Calculated properties

## hydroxylated α-cristobalite SiO2(101) (single silanols, 4.9 OH/nm²), Cl atom (in Cl2MoO; bonded to Mo) of the adsorbed product of the step O-MoOCl3* + H → O-MoOCl2* + HCl (earlier: MoOCl4 binds at O-H and loses Cl as HCl), surface concentration Γ = 0.61 nm⁻²
r²SCAN ΔSCF on r²SCAN+rVV10 geometries results
remark: its lab check passed, but had no case like this; the product may have lower forms
BE(Cl 2p3/2) relative to E_vac of the surface prior to adsorption (single-line experimental calibration): 204.38 eV

## Mo(110)-(2×1) with 0.5 ML of O in threefold hollow sites, Cl atom (bonded to 3 Mo of the surface) of reacted BCl3 (split into BCl2 (on Mo and O) and Cl (on Mo)), surface concentration Γ = 0.89 nm⁻²
RPBE ΔSCF on r²SCAN+rVV10 geometries results
remark: its lab check passed, but had no case like this; other products may be lower
Cl 2p3/2 binding energy (referenced to the Fermi level, calibrated to one measured line): 198.98 eV

## clean RuAl(110) surface, Cl atom (bonded to Ta, and to Ru of the surface; one of 4 alike) of intact adsorbed TaCl5, surface concentration Γ = 1.00 nm⁻²
PBEsol ΔSCF on r²SCAN+rVV10 geometries results
remark: its lab check passed, but had no case like this; at best metastable, as a reacted form is lower
Cl 2p3/2 binding energy (referenced to the Fermi level, calibrated to one measured line): 198.86 eV

## bare (111)-oriented copper surface, Cl atom (bonded to Al, and to Cu of the surface) of intact adsorbed AlMe2Cl, surface concentration Γ = 1.14 nm⁻²
RPBE ΔSCF on r²SCAN+rVV10 geometries results
remark: its lab check passed, but had no case like this
Cl 2p3/2 binding energy (referenced to the Fermi level, calibrated to one measured line): 198.51 eV

## Ru(0001), with a quarter layer of O in hcp hollows (2×2), Cl atom (bonded to Si) of intact adsorbed SiMe2Cl2, coverage 0.99 per nm²
RPBE ΔSCF on r²SCAN+rVV10 geometries results
remark: its lab check passed, but had no case like this; at best metastable, as a reacted form is lower; the hole is probably overscreened in this small cell; a charge-transfer final state, so the main line may lie higher
Cl 2p3/2 binding energy (referenced to the Fermi level, calibrated to one measured line): 200.20 eV

## OH-terminated m-ZrO2(-111) (4.5 bridging OH nm⁻²), Cl atom (bonded to O and Zr of the surface; accepting an H bond from O) of reacted Cl2 (split into Cl (on Zr) and ClHO (with OH from the slab, on Zr)), surface concentration Γ = 0.75 nm⁻²
r²SCAN ΔSCF on r²SCAN+rVV10 geometries results
remark: its lab check passed, but had no case like this; other products may be lower; less sure, as electrons probably drifted into a level that the hole pulls down
BE(Cl 2p3/2) relative to E_vac of the surface prior to adsorption (single-line experimental calibration): 205.60 eV

## clean amorphous Al2O3, Cl atom (in Cl3Ti; bonded to Ti; Cl-Ti 2.17 Å) of reacted TiCl4 (split into Cl3Ti (on Al and O) and Cl (on Al)), surface concentration Γ = 0.90 nm⁻²
r²SCAN ΔSCF on r²SCAN+rVV10 geometries results
remark: its lab check passed, but had no case like this; one small patch, and a learned potential made the glass; other products may be lower
BE(Cl 2p3/2) relative to E_vac of the surface prior to adsorption (single-line experimental calibration): 205.29 eV

## clean InP(110) surface, Cl atom (in Cl3Hf; bonded to Hf; Cl-Hf 2.34 Å; one of 2 alike) of the adsorbed product of the step HfCl4 → HfCl3* + Cl*, surface concentration Γ = 0.68 nm⁻²
PBEsol ΔSCF on r²SCAN+rVV10 geometries results
remark: its lab check passed, but had no case like this; the product may have lower forms
BE(Cl 2p3/2) relative to E_vac of the surface prior to adsorption (single-line experimental calibration): 204.77 eV

## distorted cubic TaN(100) without adsorbates, Cl atom (bonded to Ta of the surface; one of 4 alike) of reacted SiCl4 (split into Si (on N) and 4 × Cl (on Ta)), surface concentration Γ = 0.65 nm⁻²
r²SCAN ΔSCF on r²SCAN+rVV10 geometries results
remark: its lab check passed, but had no case like this; the thin slab distorts; the surface is metastable, as it has a lower form; the slab is probably too thin, so it may be 0.4 eV off; other products may be lower
Cl 2p3/2 binding energy (referenced to the Fermi level, calibrated to one measured line): 198.85 eV

## bare (110)-oriented tungsten surface, Cl atom (in AlCl; bonded to Al) of reacted AlCl3 (split into AlCl (on W) and 2 × Cl (on W)), surface concentration Γ = 0.88 nm⁻²
r²SCAN ΔSCF on r²SCAN+rVV10 geometries results
remark: its lab check passed, but had no case like this; other products may be lower; a charge-transfer final state, so the main line may lie higher
Cl 2p3/2 binding energy (referenced to the Fermi level, calibrated to one measured line): 198.70 eV

## bare (010) surface of NiSi (space group Pnma, b < a and b < c), Cl atom (bonded to Si of the surface) of reacted TiCl4 (split into Cl3Ti (on Ni and Si) and Cl (on Si)), surface concentration Γ = 0.89 nm⁻²
RPBE ΔSCF on r²SCAN+rVV10 geometries results
remark: its lab check passed, but had no case like this; the thin slab distorts; the surface is metastable, as it has a lower form; other products may be lower
Cl 2p3/2 binding energy (referenced to the Fermi level, calibrated to one measured line): 198.41 eV

## bare (111)-oriented iridium surface, Cl atom (bonded to 3 Ir of the surface) of reacted SnCl4 (split into Cl3Sn (on Ir) and Cl (on Ir)), surface concentration Γ = 0.98 nm⁻²
PBEsol ΔSCF on r²SCAN+rVV10 geometries results
remark: its lab check passed, but had no case like this; other products may be lower
Cl 2p3/2 binding energy (referenced to the Fermi level, calibrated to one measured line): 198.86 eV

## OH-terminated amorphous InGaZnO4 (6.9 OH nm⁻²), Cl atom (bonded to B) of intact adsorbed BCl3, surface concentration Γ = 0.86 nm⁻²
PBEsol ΔSCF on r²SCAN+rVV10 geometries results
remark: its lab check passed, but had no case like this; one small patch, and a learned potential made the glass; the surface is metastable, as it has a lower form; a bond of the surface opens
BE(Cl 2p3/2) relative to E_vac of the surface prior to adsorption (single-line experimental calibration): 204.01 eV

## NH2/NH-terminated β-Si3N4(0001) with 6.0 NH2 nm⁻² and 6.0 NH nm⁻², Cl atom (in ClHSi; bonded to Si) of the adsorbed product of the step N-SiH2Cl* + H → N-SiHCl* + H2 (earlier: SiH2Cl2 binds at N-H and loses Cl as HCl), surface concentration Γ = 0.67 nm⁻²
r²SCAN ΔSCF on r²SCAN+rVV10 geometries results
remark: its lab check passed, but had no case like this; the product may have lower forms
BE(Cl 2p3/2) relative to E_vac of the surface prior to adsorption (single-line experimental calibration): 203.88 eV

## bare Al(111), Cl atom (bonded to Al of the surface; Cl-surface Al 2.09 Å) of the adsorbed product of the step MoO2Cl* → MoO2* + Cl* (earlier: MoO2Cl2 dissociates at its bond to Cl), coverage 0.91 per nm²
r²SCAN ΔSCF on r²SCAN+rVV10 geometries results
remark: its lab check passed, but had no case like this; the product may have lower forms
Cl 2p3/2 binding energy (referenced to the Fermi level, calibrated to one measured line): 199.22 eV

## gaseous chlorine (Cl2), Cl atom (bonded to Cl; one of 2 alike), free molecule
PBEsol ΔSCF on r²SCAN+rVV10 geometries results
Cl 2p3/2 ionization potential (IP, relative to vacuum, aligned to one experimental line): 207.91 eV
Cl 2p3/2 core-level shift with respect to H-bound Cl in gaseous HCl: 0.52 eV

## fluorinated wurtzite ZnO(10-10), with 11.9 F per nm², Cl atom (in Cl3Hf; bonded to Hf) of reacted HfCl4 (split into Cl3Hf (on F, O and Zn) and Cl (on Zn)), surface concentration Γ = 0.75 nm⁻²
HSE06 ΔSCF on r²SCAN+rVV10 geometries results
remark: its lab check passed, but had no case like this; the surface is metastable, as it has a lower form; other products may be lower
BE(Cl 2p3/2) relative to E_vac of the surface prior to adsorption (single-line experimental calibration): 205.24 eV

## OH-terminated amorphous HfO2 (6.7 OH nm⁻²), Cl atom (bonded to Zr, and to Hf of the surface; Cl-Zr 2.57 Å, Cl-surface Hf 2.62 Å) of intact adsorbed ZrCl4, surface concentration Γ = 0.84 nm⁻²
HSE06 ΔSCF on r²SCAN+rVV10 geometries results
remark: its lab check passed, but had no case like this; one small patch, and a learned potential made the glass; a bond of the surface opens
BE(Cl 2p3/2) relative to E_vac of the surface prior to adsorption (single-line experimental calibration): 203.42 eV

## (0001) face of SiC (4H polytype) bearing one OH per uppermost Si atom, Cl atom (bonded to Al; accepting an H bond from O) of intact adsorbed AlMe2Cl, surface concentration Γ = 1.02 nm⁻²
HSE06 ΔSCF on r²SCAN+rVV10 geometries results
remark: its lab check passed, but had no case like this; an idealized termination
BE(Cl 2p3/2) relative to E_vac of the surface prior to adsorption (single-line experimental calibration): 203.20 eV

## hydroxylated β-Ga2O3(010) (5.8 terminal OH/nm², 5.8 bridging OH/nm²), Cl atom (in Cl3Hf; bonded to Hf; one of 2 alike) of the adsorbed product of the step O-H* + HfCl4 → O-HfCl3* + HCl, surface concentration Γ = 0.73 nm⁻²
r²SCAN ΔSCF on r²SCAN+rVV10 geometries results
remark: its lab check passed, but had no case like this; the product may have lower forms
BE(Cl 2p3/2) relative to E_vac of the surface prior to adsorption (single-line experimental calibration): 203.76 eV

## OH-terminated bixbyite Y2O3(111) with a bridging OH density of 3.1 nm⁻², Cl atom (in ClMoO2; bonded to Mo) of the adsorbed product of the step O-H* + MoO2Cl2 → O-MoO2Cl* + HCl, surface concentration Γ = 0.52 nm⁻²
PBEsol ΔSCF on r²SCAN+rVV10 geometries results
remark: its lab check passed, but had no case like this; the product may have lower forms; less sure, as electrons probably drifted into a level that the hole pulls down
BE(Cl 2p3/2) relative to E_vac of the surface prior to adsorption (single-line experimental calibration): 204.53 eV

## Si(111) with a full monolayer of Cl, one bound to each top Si atom, surface Cl atom (bonded to In of the adsorbate; 2.9 Å above the adsorbate-free surface's top heavy atom) beside reacted InMe3 (split into C2H6ClIn (with Cl from the slab, with no bond to the surface) and CH3 (on Si)), surface concentration Γ = 0.87 nm⁻²
r²SCAN ΔSCF on r²SCAN+rVV10 geometries results
remark: its lab check passed, but had no case like this; other products may be lower
BE(Cl 2p3/2) relative to E_vac of the surface prior to adsorption (single-line experimental calibration): 203.08 eV

## clean AlN(10-10) surface, Cl atom (in ClH2Si; bonded to Si, and to Al of the surface) of reacted SiH2Cl2 (split into ClH2Si (on Al and N) and Cl (on Al)), surface concentration Γ = 1.08 nm⁻²
r²SCAN ΔSCF on r²SCAN+rVV10 geometries results
remark: its lab check passed, but had no case like this; other products may be lower
BE(Cl 2p3/2) relative to E_vac of the surface prior to adsorption (single-line experimental calibration): 205.02 eV

## gaseous chlorodiethylaluminium (AlEt2Cl), Cl atom (bonded to Al), free molecule
PBEsol ΔSCF on r²SCAN+rVV10 geometries results
remark: its lab check passed, but lacked some of these elements
Cl 2p3/2 ionization potential (IP, relative to vacuum, aligned to one experimental line): 205.26 eV
Cl 2p3/2 core-level shift with respect to H-bound Cl in gaseous HCl: -2.13 eV